First-principles data

At the PBEsol level, Eu-substituted polar orthorhombic ZrO2 with Eu on 6.25% of cation sites and 1.56% of the O sites vacant to compensate it (zero stress, one Zr30Eu2O63 special quasirandom structure (SQS)) (remark: not checked against measurements; 4f levels left out) shows a calculated band gap (counting any defect levels) of 3.52 eV.

According to HSE06 on r2SCAN+rVV10 geometries, wz-Al0.67Sc0.33N with a cation-site Y concentration of 16.7% ((0001) film, in-plane biaxial strain -2%, a single quasi-random Al24Sc16Y8N48 configuration, best (lowest) unconstrained path found for reversing P in 48 f.u.) has a calculated band gap (at the transition state) of 3.83 eV.

At the HSE06 on r2SCAN+rVV10 geometries level, monoclinic (P21/c) ZrO2 with uncompensated vacancies on 1.56% of the O sites (clamped to the polar phase's (001) plane at +2% biaxial strain, in its own lowest orientation, Zr32O63 cell) (remark: not checked against measurements) shows a calculated band gap (counting any defect levels) of 2.25 eV.

At the r2SCAN+rVV10 level, charge-compensated Lu-doped tetragonal HfO2 (P42/nmc) with Lu on 6.25% of cation sites and vacancies on 1.56% of O sites (on a (001) polar-phase template at +2% epitaxial strain, in its own energetically favored orientation, one Hf30Lu2O63 quasirandom configuration) (remark: not checked against measurements; the tetragonal cell is distorted, and is tetragonal only on average) shows a calculated band gap (counting any defect levels) of 4.80 eV.

According to HSE06 on r2SCAN+rVV10 geometries, the nonpolar orthorhombic Pbcn polymorph of HfO2 at an La cation fraction of 6.25% and a compensating O-vacancy site fraction of 1.56% (on a (001) polar-phase template at -3% epitaxial strain, in its own energetically favored orientation, one Hf30La2O63 quasirandom configuration) (remark: not checked against measurements) has a calculated band gap (counting any defect levels) of 4.83 eV.

According to HSE06 on r2SCAN+rVV10 geometries, Li-Al co-doped wurtzite ZnO with 8.33% Li and 8.33% Al on the cation sites (stress-free, one Zn40Li4Al4O48 SQS, homogeneous ferroelectric reversal along the path through the layered-hexagonal nonpolar reference) has a calculated band gap (at the transition state) of 2.75 eV.

At the HSE06 on r2SCAN+rVV10 geometries level, antipolar orthorhombic (Pbca) Hf0.5Zr0.5O2 with N on 1.56% of the anion sites and F on 1.56% of the anion sites (zero stress, one Hf16Zr16O62NF special quasirandom structure (SQS)) (remark: not checked against measurements) shows a calculated band gap (counting any defect levels) of 5.06 eV.

According to optB86b-vdW, a bilayer of GaSe-type GaInSe2 (Se-Ga-In-Se from the bottom) on GaSe-type GaInSe2 (Se-In-Ga-Se from the bottom) in AbbA BccB stacking (stacking order: bottom → top, anions: uppercase) (remark: not checked against measurements) has a calculated band gap of 1.03 eV.